With HSE06, we obtain for an unsaturated bond on a Si atom bonded to three other Si atoms, close to the interface of HfO2 on Si(001) (0.7 Å into the Si from interface 2, the lower (001) face of Si against HfO2, total charge 0, reaction: Si-H + NH3 → Si-NH2 + H2) (remark: one path at one site in one model; an end point may not be fully relaxed; more than one step, with one saddle converged; the products have a lower arrangement; not checked against measurements) a reverse reaction barrier of 1.17 eV. Calculations on an unsaturated bond on a Si atom bonded to three other Si atoms, close to the interface of Al2O3 on Si(001) (0.5 Å into the Si from interface 2, the lower (001) face of Si against Al2O3, total charge 0, reaction: among the atoms of Si• + HCl, a step that breaks O-H) with HSE06 (remark: one path at one site in one model; a more direct path may be much lower; an end point may not be fully relaxed; more than one step, with one saddle converged; the path dips below its end; not checked against measurements) yield a reverse reaction barrier of 0.25 eV. Calculations on the etch step (*Si)2SnF2 → the surface without it + SnF2(g) (SnF2 leaving; once the site has reacted with 1 F2; Sn in place of the reacting Si atom) on F/Si(100)-(2×1) with F-Si-Si-F dimers (1.18 nm² cell) with r2SCAN+rVV10 (remark: this method missed its lab check on barriers; a higher saddle may lie on the way; the product is barely a minimum; the saddle covers only a later part of the step; the saddle covers only part of the step; the saddle may be that of another motion) yield an Ea,rev (from adsorbed products) of 0.00 eV. Calculations on the etch step *GaF + *N + HF(g) + H2O(g) → *GaF-F + *N-H + H2O(g), where F is shared with Ga (HF splitting its H-F bond over GaF and N, with H2O as the proton's relay) on GaN(0001) with three F for every four top Ga atoms (at a site where one N atom starts bonded to Ga at 1.95, Ga at 1.97, Ga at 1.98, Ga at 1.99 Å, 1.05 nm² cell) with ωB97M-V//r2SCAN+rVV10 (remark: not checked against measurements; a barrierless path may exist; a higher saddle may lie on the way; a lower path may exist; other bonds change too; the barrier may be largely the molecule's release from another site; the polar slab has an unscreened field; the product isn't quite the equation's; the saddle covers only a later part of the step; the saddle covers only part of the step) yield a reverse activation barrier relative to the adsorbed products of 1.43 eV. With HSE06-D3(BJ)//r2SCAN+rVV10, we obtain for the etch step (*Ge)GeF3 + HF(g) → *GeH + GeF4(g) (HF breaking the last Ge-Ge back bond; once the site has reacted with 2 F2) on slab of Ge(110) whose top-layer atoms are each capped with one F (1.36 nm² cell) (remark: r2SCAN+rVV10 missed its lab check on barriers; may include the relief of strain in an etched pit; other bonds change too) an Ea,rev (from adsorbed products) of 2.61 eV. Calculations on the reaction GeH3* + H* → GeH2* + H2(g) (elimination from an adsorbed fragment; the group's H leaves with the other site's H) at the two atoms of one dimer (Ge-GeH3 and Ge-H) on otherwise H-covered Si(001)-2×1 (2.36 nm² cell) with rev-vdW-DF2//r2SCAN+rVV10 (remark: not checked against measurements; the path's product lies well above the lowest) yield an Ea,rev (from adsorbed products) of 0.04 eV. Calculations on the reaction Zr-O-H* + SiH3(NiPr2) → Zr-O-SiH3* + HNiPr2 (next cycle's ligand exchange; following O-H* + ZrCl4 → O-ZrCl3* + HCl and then O-ZrCl3* + H2O → O-ZrCl2(OH)* + HCl and then O-ZrCl2(OH)* + H2O → O-ZrCl(OH)2* + HCl and then O-ZrCl(OH)2* + H2O → O-Zr(OH)3* + HCl; the grafted Zr is bonded to one O and one OH of the surface) on hydroxylated α-cristobalite SiO2(101) (single silanols, 4.9 OH/nm²) (1.63 nm² cell) with rev-vdW-DF2//r2SCAN+rVV10 (remark: r2SCAN+rVV10 missed its lab check on barriers; a higher saddle may lie on the way; the by-product is still bonded) yield an activation barrier for the reverse reaction, starting from the adsorbed products of 0.51 eV and an overall barrier for reaction and desorption, taken as the largest uphill energy difference from any earlier to any later state of 0.59 eV. Calculations on the etch step (*N)2(*NH)Si(OH) + HF(g) + H2O(g) → (*N)(*NH)SiF(OH) + *NH + H2O(g) (HF breaking the Si-N back bond (to *N), with H2O as the proton's relay) on β-Si3N4(0001) with 6.0 × 10¹⁴ OH/cm² and 6.0 × 10¹⁴ NH/cm² (1.50 nm² cell) with HSE06-D3(BJ)//r2SCAN+rVV10 (remark: r2SCAN+rVV10 missed its lab check on barriers; a higher saddle may lie on the way; the saddle covers only a later part of the step; the saddle covers only part of the step; the surface is metastable, as it has a lower form) yield an Ea,rev (from adsorbed products) of 0.69 eV.